Computed values

According to PBE+D3, the point defect Cu_Zn^{0} in Be4CuZn [F-43m, No. 216] (48-atom cell, from the pure elements) (remark: doubtful: it includes the strain energy of another functional's geometry) has a formation energy E_f of -0.51 eV.
At the PBE level, the point defect V_Pb^{0} (site 1 of 2) in PbSiC2 [P3m1, No. 156] (32-atom cell, from the pure elements) (remark: doubtful: it includes the strain energy of another functional's geometry) shows a formation energy E_f of -4.49 eV.
According to PBE+D3(BJ), a neutral Hf vacancy in HfNbS4 [P-3m1] (24-atom cell, from the pure elements) has a formation energy E_f of 8.46 eV.
At the PET-OMat-S (machine-learned potential) level, the point defect B_i^{0} in filled skutterudite LaFe4Sb12 (34-atom cell, from the pure elements) shows a formation energy E_f of 1.79 eV.